With the study of a defect in HSE06 (with r²SCAN's lattice and size correction), we obtain for interstitial Li in CdBe2Se3 (space group Fdd2) a depth of the defect donor level from the conduction band edge (HSE06 hybrid functional) of 0.23 eV, a HSE06 defect acceptor level above the VBM of 3.11 eV and a min(ET − EV, EC − ET) for the deepest defect level in HSE06 of 0.23 eV. With HSE06, we obtain for ordered CuAlTe0.5S1.5 (space group C2) a theoretical Eg (direct) of 2.38 eV and a theoretical Eg^SOC of 2.35 eV. Calculations on YTa2N4 (space group Cmcm) with GGA-PBEsol yield a calculated density of 10.47 g/cm3, an energy relative to competing phases of -88 meV atom⁻¹ and a N(EF) of 0.17 per eV per atom. With r²SCAN+rVV10, we obtain for Sc8Co2Ru (space group C2/m) a Wulff shape elongation of 1.03, a flatness of the Wulff polyhedron of 1.008, a dominant facet family's share of the equilibrium crystal shape (ECS) area of 18 %, a ⟨γ⟩_Wulff of 1.54 J/m², an E_f of a 5 nm nanoparticle of 0.031 eV/atom and a degree of sphericity of the equilibrium crystal habit of 0.96. Calculations on Zr2CuAl5 (space group P4/mmm) with r²SCAN yield a root mean square Fermi velocity of 7.78 10⁵ m/s, a Drude plasma frequency for E ∥ a of 4.83 eV, a plasma frequency for light polarized along b of 4.83 eV and a plasma frequency ωp along c of 5.23 eV. With a search for hops corrected in HSE06 (with a learned potential, which alone relaxed some or all structures), we obtain for HfSnO3 (space group R-3) (remark: here with no correction for the supercell's size) an O vacancy migration barrier along the lowest-energy path (HSE06) of 0.71 eV. Calculations on TaMo2B2 (space group Cmmm) with r²SCAN yield an incompressibility of 302 GPa. With HSE06, we obtain for Co2(HPO2S)(HPO3)·2H2O (space group Pca21) a theoretical bandgap energy of 4.49 eV. With r²SCAN, we obtain for Zr8O2N3 (space group C2/m) a formation enthalpy of -1.74 eV/atom. With r²SCAN, we obtain for AlB2-type ScB2 (space group P6/mmm) a calculated density of 3.67 g/cm3, a cohesive energy Ec of 6.36 eV/atom and a N(EF) of 0.283 per eV per atom. When it is measured, the density is 3.667 g/cm³ (X-ray density). With r²SCAN, we obtain for LiNd(SO4)2 (space group P-1) a G-modulus of 25 GPa and an elastic modulus of 65 GPa. Calculations on orthorhombic perovskite lead zirconium oxide (space group Pbam) with HSE06 yield an n-type Fermi surface complexity factor Nv*K* from HSE06 of 1.1, a smallest principal electron effective mass (HSE06) of 0.29 m_e, a HSE06 electron effective mass along the heaviest direction of 0.66 m_e, a smallest HSE06 direct gap between the first and second conduction bands near the band edge of 0.00 eV, an assured Fermi surface complexity factor for electrons from HSE06 of 1 and an assured m*_DOS,e (HSE06) of 0.44 m_e. Calculations on tetraboron carbide (space group Cm) with G0W0 with the Wannier-Mott model (from r²SCAN) (remark: estimated for the indirect exciton, with the direct one at 4.27 eV, and with the binding by the Wannier-Mott model) yield a theoretical G0W0+BSE optical gap of 3.92 eV. In experiments on B4C (rhombohedral, R-3m), the band gap is 2.1 eV (298 K, listed as direct). Calculations on the zirconium trisulphide (001) surface (space group P21/m) with r²SCAN+D4 yield a surface energy σ of 0.13 J/m². Calculations on TbCoSi (space group P4/nmm) with r²SCAN yield an incompressibility of 94 GPa. With derived from HSE06, and from the study of doping limits (r²SCAN, against HSE06's band edges), we obtain for MgZn2P2 (space group P-3m1) an energy difference between the n-type and p-type doping limits of 1.39 eV. Calculations on Fe4Ir3 (space group C2/m) with r²SCAN yield an incompressibility of 215 GPa. Calculations on Ga4Al2O9 (space group C2/m) with r²SCAN yield a calculated density of 5.25 g/cm3, an energy relative to competing phases of 3 meV atom⁻¹ and a cohesive energy Ec of 5.43 eV/atom. With r²SCAN+rVV10, we obtain for Ag2HfTe3 (space group C2/m) a formation enthalpy of -0.51 eV/atom. With r²SCAN, we obtain for the tantalum mononitride (10-10) surface (space group P63/mmc) a surface energy σ of 1.54 J/m². Calculations on Sc4CuAg2 (space group I4/mmm) with r²SCAN yield a theoretical bandgap energy of 0.00 eV. With r²SCAN+U, we obtain for the inverse trirutile Cr2WO6 (211) surface a surface energy σ of 1.53 J/m². With r²SCAN+rVV10, we obtain for TiNbMo (space group Fmm2) an incompressibility of 174 GPa. Calculations on ZrTaN (space group P4/nmm) (compare: mixture) with RPBE yield a volume calculated with the RPBE functional of 14.84 Å^3/atom and a RPBE enthalpy of formation ΔHf at 0 K of -1.012 eV/atom. With band alignment in G0W0 (on r²SCAN's bands), we obtain for the (010) surface of KBiO2 (space group C2/c) a quasiparticle ionisation energy (IE) from G_0W_0 of 4.95 eV and an electron affinity χ of the lowest-energy surface from G_0W_0 of 1.64 eV. With r²SCAN, we obtain for TiV2B6 (space group P6/mmm) a calculated density of 4.95 g/cm3, a cohesive energy Ec of 6.57 eV/atom and a N(EF) of 0.317 per eV per atom. Calculations on the (110) surface of NaSn4Se5 (space group I4/m) with r²SCAN+rVV10 (remark: perhaps lowered by a distortion) yield a surface energy σ of 0.38 J/m². Calculations on ErCu2ScTe4 (space group P3m1) with HSE06 (remark: 4f levels left out) yield a theoretical Eg (direct) of 1.49 eV and a theoretical Eg^SOC of 0.72 eV. Calculations on Cs2NaMoCl6 double perovskite with r²SCAN+U+rVV10 yield an incompressibility of 27 GPa. With r²SCAN+rVV10, we obtain for Ta7S12 (space group P-31m) an exfoliation energy normalised by in-plane area of 27.1 meV/Å² and a non-dispersion part of the exfoliation energy of 5.9 meV/Å². Calculations on MnFeAl (space group P-3m1) (NSP calculation) with r²SCAN yield a formation enthalpy of 0.17 eV/atom. Calculations on Y2InN (space group Cmcm) with r²SCAN yield a formation enthalpy of -1.22 eV/atom.